## Cd₄Te₃Se (P4̄3m, no. 215)
PET-OMAD-S (machine-learned potential) results
lowest optical phonon at the zone centre (negative if imaginary): 32.16 cm⁻¹

## chalcopyrite ZnSiAs₂
PET-OMat-S (machine-learned potential) results
lowest optical phonon at the zone centre (negative if imaginary): 80.27 cm⁻¹

## KEuPt2As2 (P-3m1)
PET-OMat-S (machine-learned potential) results
lowest optical phonon at the zone centre (negative if imaginary): 41.39 cm⁻¹

## CsYOS (Pmm2)
MACE-MPA-0 (machine-learned potential) results
lowest optical phonon at the zone centre (negative if imaginary): 47.68 cm⁻¹

## CsCl-type MgPd (Pm3̄m, no. 221), uniaxially strained by +1% along [001]
AM05 results
lowest optical phonon at the zone centre (negative if imaginary): 250.9 cm⁻¹

## α-AgGaO₂ (R3̄m, no. 166)
GGA-PBEsol results
lowest optical phonon at the zone centre (negative if imaginary): 84.19 cm⁻¹

## NbSi₃C₄ (P3m1, no. 156)
GFN1-xTB (tight binding) results
lowest optical phonon at the zone centre (negative if imaginary): 93.74 cm⁻¹

## alpha-PtO₂ (P3̄m1, no. 164)
PET-MAD-S 1.6+D3(BJ) (machine-learned potential) results
lowest optical phonon at the zone centre (negative if imaginary): 497.3 cm⁻¹

## NbSe2, sheet, -0.5% biaxial strain in its plane
DFT-LDA results
lowest optical phonon at the zone centre (negative if imaginary): 127.3 cm⁻¹

## BaSnO₂ (P4mm, no. 99), lattice parameters set to PbSnO₂ values
rev-vdW-DF2 results
lowest optical phonon at the zone centre (negative if imaginary): 122.6 cm⁻¹

## LaYN₂ (P4/mmm, no. 123)
MACE-MPA-0 (machine-learned potential) results
lowest optical phonon at the zone centre (negative if imaginary): -178.3 cm⁻¹

## SiGe (R3̄m, no. 166), ε_biax = -0.5% in the (112̄0) plane
GGA-PBEsol results
lowest optical phonon at the zone centre (negative if imaginary): 73.20 cm⁻¹

## rutile TiO2 (P42/mnm), +2.4% biaxial strain in the (100) plane
GGA-PBEsol results
lowest optical phonon at the zone centre (negative if imaginary): -114.7 cm⁻¹
mean electronic relative permittivity: 8.145
long-wavelength refractive index (mean over directions): 2.854
lab value: unstrained TiO2 (rutile, P42/mnm): electronic permittivity 7.37 (weighted mean over directions), refractive index 2.58 (single crystal, at 633 nm)

## beta-MoGe₂ (I4/mmm, no. 139)
GGA-PBEsol results
lowest optical phonon at the zone centre (negative if imaginary): 195.2 cm⁻¹

## MgN₂ (I4/mmm, no. 139)
PET-MAD-S 1.6 (machine-learned potential) results
lowest optical phonon at the zone centre (negative if imaginary): 164.9 cm⁻¹

## B11 ZrAg (P4/nmm, no. 129), ε_biax = -0.5% in the (100) plane
EAM (force field) results
lowest optical phonon at the zone centre (negative if imaginary): 116.0 cm⁻¹

## LaB₃O₆ (C2, no. 5)
GGA-PBE results
lowest optical phonon at the zone centre (negative if imaginary): 79.75 cm⁻¹

## Ca₄FeTaO₈ (Cmmm, no. 65)
SevenNet-l3i5 (machine-learned potential) results
lowest optical phonon at the zone centre (negative if imaginary): -167.8 cm⁻¹

## rutile MgF₂, ε_biax = -3.6% in the (001) plane
PET-OMAD-S+D3(BJ) (machine-learned potential) results
lowest optical phonon at the zone centre (negative if imaginary): -48.86 cm⁻¹

## orthorhombic BaTiO₃, uniaxial ε_[100] = +4.5%, ε⊥ = 0
GGA-PBE results
lowest optical phonon at the zone centre (negative if imaginary): -271.9 cm⁻¹
mean electronic relative permittivity: 5.604
long-wavelength refractive index (mean over directions): 2.367
lab value: unstrained BaTiO3 (P4mm): electronic permittivity 5.4; unstrained BaTiO3 (orthorhombic, Amm2): refractive index 2.395 (at 589 nm, least principal value)

## GeSiO4 (Cmmm), +1.2% uniaxial strain along [100]
GGA-PBE results
lowest optical phonon at the zone centre (negative if imaginary): 188.1 cm⁻¹
mean electronic relative permittivity: 3.954

## PbGe₅C₆ (P3m1, no. 156)
PET-MAD-S 1.6 (machine-learned potential) results
lowest optical phonon at the zone centre (negative if imaginary): 59.84 cm⁻¹

## BaSr₂MgSn₂O₈ (P3̄m1, no. 164)
r²SCAN results
lowest optical phonon at the zone centre (negative if imaginary): -136.9 cm⁻¹

## MgPbO₂ (P4/nmm, no. 129), uniaxially strained by +0.8% along [001]
GGA-PBEsol results
lowest optical phonon at the zone centre (negative if imaginary): -93.76 cm⁻¹
mean electronic relative permittivity: 4.409